Computed values

r2SCAN+rVV10 gives the etch step NF3(g) → F (on 1 C) + NF2 (near the surface, with no covalent bond to it) (NF3 breaking its N-F bond) on bare diamond(100)-(2×1) with unbuckled dimers (periodic slab with a lateral area of 1.01 nm²) (remark: r2SCAN+rVV10's magnetism here may be an artefact; charges from the smooth valence density) a Bader charge QB (reacting N, TS) of 0.81 e and a Bader charge QB (reacting F, TS) of -0.40 e. r2SCAN+rVV10 predicts that the reaction AlCl3(g) → AlCl2* + Cl* (dissociative adsorption; AlCl2 goes to the N rest atom and Cl to the In adatom) at an adatom and the nearest rest atom (bare In and bare N) on clean InN(000-1)-2×2 with In adatoms (1.30 nm² cell) (remark: the saddle may be that of another motion) has a net charge of the reacting N atom from Bader analysis of the transition state of -1.90 e, a net charge of the reacting In atom from Bader analysis of the transition state of 1.56 e, a net charge of the reacting Al atom from Bader analysis of the transition state of 2.41 e and a net charge of the reacting Cl atom from Bader analysis of the transition state of -0.61 e.